Computed values

Formula & Space group & Functional & Theoretical band gap [eV] & expt. \\
\hline
zinc blende InP & No. 216 & r2SCAN+D3(BJ) & 1.10 & band gap 1.35 eV (cubic (-43m)) \\